Simulation summary

Formula & Space group & Case & Theory & Vacuum work function [eV] \\
\hline
monoclinic SnCdSbAs & Cc, No. 9 & (001) surface, CdSn termination above SbAs & r2SCAN+rVV10 & 4.26 \\
half-Heusler RuNbSb & - & (100) surface, a half-occupied layer of Ru termination above NbSb & DFT (r2SCAN) & 3.74 \\
Ni7PtSi8 & P-1 & (001) surface, ending in Ni3PtSi4 over Ni4Si4 & DFT (r2SCAN) & 4.86 \\
β′-Mg$_{9}$Si$_{5}$ & - & (0001) surface, Si termination above Mg$_{3}$Si & DFT (r2SCAN) & 3.55 \\
hexagonal InPtEr & P-62m, No. 189 & (11-21) surface, Pt$_{0.5}$In (out of PtIn) termination above Er & DFT (r2SCAN) & 4.03 \\
hexagonal PdUSb & P6$_{3}$/mmc, No. 194 & (10-10) surface, a half-occupied layer of U termination above PdSb & DFT (r2SCAN) & 2.53 \\
TiPdAl & P63/mmc & (10-10) surface, ending in PdAl over 2 Ti & DFT (r2SCAN) & 4.82 \\
tetragonal Ti$_{2}$CN & P4/mmm, No. 123 & (001) surface, TiN termination above TiC & DFT (r2SCAN) & 2.90 \\
La3In5 & Cmcm & (110) surface, ending in In over In and 2 La & DFT (r2SCAN) & 3.41 \\
G-phase Al$_{16}$Ni$_{7}$Ti$_{6}$ & - & (110) surface, 2 Ti (out of Ti$_{2}$Al$_{2}$) termination above Ti$_{2}$Ni$_{3}$Al$_{8}$ & DFT (r2SCAN) & 4.01 \\
La2RhAl3 & P63/mmc & (10-11) surface, ending in half a plane of Rh over 2 Al & DFT (r2SCAN) & 3.30 \\
Mg2MoB6 & P6/mmm & (0001) surface, ending in 6 B over Mg2Mo & DFT (r2SCAN) & 6.54 \\
hexagonal Fe$_{3}$Zr$_{2}$Si & P6$_{3}$/mmc, No. 194 & (0001) surface, a half-occupied layer of Si termination above Zr & DFT (r2SCAN) & 3.55 \\
orthorhombic Pd$_{4}$Hf$_{3}$P$_{3}$ & Pnma, No. 62 & (001) surface, Pd termination above Pd$_{2}$P & DFT (r2SCAN) & 4.44 \\
antiperovskite Fe3RhN & Pm-3m & (111) surface, ending in half a plane of N over Fe3Rh & DFT (r2SCAN) & 5.18 \\
monoclinic RhSbP & P2$_{1}$/c, No. 14 & (001) surface, Sb termination above P & DFT (r2SCAN) & 4.80 \\
monoclinic RuMn$_{3}$Sc$_{2}$ & C2/m, No. 12 & (110) surface, Mn termination above Sc & DFT (r2SCAN) & 3.45 \\
cubic W$_{7}$Ta & Im-3m, No. 229 & (211) surface, a half-occupied layer of W termination above TaW$_{3}$ & DFT (r2SCAN) & 4.42 \\
bilayer nickelate La-326 & - & (101) surface, NiO termination above O & DFT (r2SCAN) & 3.70 \\
Cu2CdSnSe2S2 & Fmm2 & (010) surface, ending in S over 2 Cu & DFT (r2SCAN) & 5.62 \\
BaPtAuSn2 & P4/nmm & (001) surface, ending in half a plane of Ba over Pt & DFT (r2SCAN) & 1.78 \\
tetragonal Nb$_{3}$Si$_{2}$ & P4/mbm, No. 127 & (110) surface, a half-occupied layer of Nb$_{2}$Si$_{2}$ termination above Si & DFT (r2SCAN) & 4.44 \\
tetragonal Pt$_{2}$ErSi$_{2}$ & P4/nmm, No. 129 & (001) surface, Er termination above Pt & DFT (r2SCAN) & 3.07 \\
tetragonal In$_{4}$Pd$_{2}$Sc & P4/mmm, No. 123 & (100) surface, PdIn$_{2}$ termination above ScPdIn$_{2}$ & DFT (r2SCAN) & 4.36 \\
orthorhombic RhZnMgO$_{4}$ & Imma, No. 74 & (011) surface, a half-occupied layer of Rh termination above Zn & DFT (r2SCAN) & 4.47 \\
cubic V$_{6}$GeSb & Pm-3, No. 200 & (100) surface, V termination above V$_{2}$Ge & DFT (r2SCAN) & 3.75 \\
Co3CuN & Pm-3m & (110) surface, ending in half a plane of Co over CoCuN & DFT (r2SCAN) & 4.57 \\
orthorhombic MoHfSi & Pnma, No. 62 & (101) surface, HfSi termination above Hf & DFT (r2SCAN) & 3.85 \\
cubic PtFe$_{4}$W & F-43m, No. 216 & (111) surface, 3 Fe termination above W & DFT (r2SCAN) & 4.49 \\
cubic Rh$_{5}$Sr$_{8}$ & Pm-3m, No. 221 & (111) surface, Rh termination above 4 Sr & DFT (r2SCAN) & 2.53 \\
hexagonal Al$_{3}$PtSc$_{3}$Ge$_{2}$ & P-62m, No. 189 & (0001) surface, Al$_{3}$Ge$_{2}$ termination above Sc$_{3}$Pt & DFT (r2SCAN) & 4.75 \\
TaCoSi & Pnma & (100) surface, ending in Ta over Ta & DFT (r2SCAN) & 4.10 \\